According to r2SCAN on HSE06 geometries, Tc on Hf's site in monoclinic HfO2 in P21/c (charge +2, spin 1/2, about C1 symmetry, nucleus: O with 1 Tc at 1.86 Å and 2 Hf at 2.23 to 2.27 Å, 1.86 Å from the atom with the most spin) (remark: in a test radical the isotropic part was over 25% off the all-electron value) has an isotropic part of the ¹⁷O hyperfine tensor of -6.47 MHz and a ¹⁷O dipolar hyperfine coupling T (A∥ = a_iso + 2T) of -12.8 MHz.